Calculated properties

W₂CrS₄Se₂ (space group P3m1, trigonal), neutral interstitial Cr, 36-atom cell, from the pure elements by r2SCAN (remark: doubtful: it includes the strain energy of another functional's geometry) → energy of formation 0.91 eV
uranium diboride (space group P6/mmm, hexagonal), (112̄0) surface, 10.7 Å film by r2SCAN → E_surf 3.09 J m⁻²
Mg₂SnZnO₄ (space group Pm, monoclinic), substitutional Li impurity at the Mg site (site 2 of 2), 6.25% Li by r2SCAN → lattice constant a 5.466 Å, unit-cell parameter b 3.327 Å, c-axis length 5.926 Å, average distance from the impurity site to the 4 nearest atoms 2.071 Å, ΔV/V (per-atom volumes) 0.005 %
ordered Ba₂.₅Sr₀.₅Lu₂O₅Te (space group I4mm, tetragonal) by r2SCAN → mixing enthalpy with respect to P4/mmm Sr₃Lu₂O₅Te and P4/mmm Ba₃Lu₂O₅Te -8.382 meV per atom
Zr2Pt3Si4 (space group Cmce) by SevenNet-l3i5 (machine-learned potential) → Voigt–Reuss–Hill shear modulus 41.86 GPa, E_VRH 115.9 GPa, Voigt-Reuss-Hill Poisson ratio ν_VRH 0.384, longitudinal acoustic velocity (polycrystalline average) 4.673 km s⁻¹, S-wave velocity of the polycrystalline material 2.027 km s⁻¹, Θ_D (elastic) 270.9 K
Y6Pt13Ga4 (space group Im-3m), Ir substituting for Pt (6-fold site), 1 in 26 by r²SCAN+SOC (remark: doubtful: it includes the strain energy of another functional's geometry) → substitutional energy 0.75 eV
VCrMnSi (space group F4̄3m, cubic) by LDA → magnetization M 0.36 Bohr magnetons per atom
Hg₃S₂Se (space group Cmc2₁, orthorhombic), (010) surface, 3.6 Å film by r2SCAN → E_vac − E_VBM 5.54 eV
PtAu8 (space group I4/mmm), (001) surface, 8.1 Å film by r2SCAN → mean NN distance 2.829 Å, slab thickness between the outermost nuclei 6.166 Å, min. internuclear distance 2.812 Å
Al₅AsTeSe₃ (space group Imm2, orthorhombic) by r²SCAN-L → calculated bandgap 0.00 eV
YSc2N3 (space group P21/m), (100) surface, 16.9 Å film by HSE06 → mean NN distance 2.183 Å, slab thickness between the outermost nuclei 15.76 Å, min. internuclear distance 1.981 Å
NbPd₆Zn (space group P4/mmm, tetragonal) by SOGGA → density of states within about 0.4 eV of the Fermi energy 0.501 states/eV per atom
L12 Ni₃Fe, substitutional Pd impurity at the Fe site, 1 in 8 by r²SCAN+rVV10 → substitutional energy 0.83 eV
Ta₂VFe (space group Fm3̄m, cubic), (110) surface, 8.7 Å film by r2SCAN → E_surf 2.83 J m⁻²
BaAu₂SnSe₄ (space group I222, orthorhombic) by HSE06 → directionally averaged hole effective mass (harmonic mean) 0.548 m0
TaIrO₄ (space group C2/m, monoclinic), neutral Ir-on-Ta antisite, 48-atom cell, from the pure elements by r2SCAN → energy of formation 9.06 eV
LaFe₂AlO₆ (space group Imm2, orthorhombic), (100) surface, 11.1 Å film by HSE03 → magnetization M 1.00 Bohr magnetons per atom
CaMgPH (space group P4/nmm) by HSE06 → lattice constant a 4.074 Å, c-axis length 8.419 Å, ρ 2.290 g/cm^3, mean NN distance 2.450 Å, average bond length from Ca to its 4 closest atoms 2.340 Å
Y₆IrO₁₂ (space group R3̄, rhombohedral), neutral interstitial O, 38-atom cell, from the pure elements by HSE06 → energy of formation 1.44 eV
Ba₃Au₄Al₄ (space group I4̄2m, tetragonal), substitutional Eu impurity at the Ba site, 1 in 9 by HSE06 (remark: doubtful) → substitutional energy -0.28 eV
Hf₂NbSb (space group P4/mmm, tetragonal), substitutional Ta impurity at the Nb site, 25% Ta by PBEsol → density of states within about 0.4 eV of the Fermi energy 0.657 states/eV per atom
V₅P₃ (space group P6₃/mcm, hexagonal) by r²SCAN+D3(BJ) → density of states within about 0.4 eV of the Fermi energy 0.804 states/eV per atom
LaCo₂As₂ (space group I4/mmm, tetragonal) by optB86b-vdW → density of states within about 0.2 eV of the Fermi energy 0.551 states/eV per atom, spin polarization around the Fermi energy -1.63 %, largest local magnetic moment (spin contribution) 0.785 μB
Sn3P4 (space group R-3m), (11-20) surface, 10.2 Å film by PBEsol → E_surf 0.54 J m⁻²